At the PBEsol ΔSCF on r²SCAN+rVV10 geometries level, a surface Zn atom (bonded to 5 O; 1.0 Å below the adsorbate-free surface's top heavy atom; one of 2 alike) beside the adsorbed product of the step OH* + aniline → NHPh* + H2O on hydroxyl-terminated wurtzite ZnO(0001) with bridging OH at a surface density of 5.6 nm⁻² (areal coverage of 0.92 per square nanometer) (remark: the slab has an unscreened polarization field; the slab's own field lowers the top's lines by roughly 0.2 eV against the substrate's; its calibration, in a metal, may not carry over; the product may have lower forms) shows a core-level Zn 2p3/2 binding energy (from the vacuum level of the adsorbate-free surface, calibrated to one measured line) of 1024.09 eV.

At the PBEsol ΔSCF on r²SCAN+rVV10 geometries level, a surface Zn atom (bonded to H and 3 O; 1.6 Å below the adsorbate-free surface's top heavy atom) beside intact adsorbed SiH3(NiPr2) on pristine surface of amorphous InGaZnO₄ (areal coverage of 0.86 per square nanometer) (remark: its lab check passed, but had no case like this; one small patch, and a learned potential made the glass; partly dissociated, with a bond stretched by over 18%; its calibration, in a metal, may not carry over; at best metastable, as a reacted form is lower; a bond of the surface opens) shows a core-level Zn 2p3/2 binding energy (from the vacuum level of the adsorbate-free surface, calibrated to one measured line) of 1027.13 eV.